Computed values

InAs–InGaAs (In content 81.25%) heterointerface on a (001) InAs substrate / HSE06 with spin–orbit coupling / electron barrier from the first layer into the second: 0.0197 eV / hole barrier from the first layer into the second: -0.0571 eV / calculated first layer's gap: 0.300 eV / calculated second layer's gap: 0.262 eV
Sb(0001)/single-layer SnSe2 / r²SCAN+rVV10 with HSE06 band edges (remark: this method failed a lab check: a barrier's change between two contacts, against spectra) / electron barrier: 0.137 eV / hole barrier: 1.30 eV